Simulation summary

At the HSE06 level, monoclinic Pb2ZnF6 [No. 8] shows a theoretical minimum direct band gap of 6.20 eV, a density ρ of 7.26 g/cm3 and a formation energy ΔE_cp relative to the most competing phases of 24 meV per atom.
According to HSE06, orthorhombic RbMnSbSe3 [No. 36] has a theoretical minimum direct band gap of 1.26 eV.